| Compound | System | Theory | Wiberg index for the tantalum–fluorine bond | Ta–O(oxo) Wiberg bond order | WBI(Ta–OH) |
|---|---|---|---|---|---|
| aqueous [TaOF(OH)$_{4}$]²⁻ ion | octahedral coordination, spin singlet | ωB97M-V/SMD//B3LYP-D4 with no outer waters | 0.39 | 1.57 | 0.65 |